Simulation summary

crystal & symmetry & case & method & highest power factor over relaxation time (with a coefficient of at least 100 microvolt per K, 300 K) [×10¹⁰ W/(m K² s)] \\
\hline
orthorhombic SrRh2Ga2 & Fddd & valence-band holes & HSE06 + spin-orbit coupling & 43 \\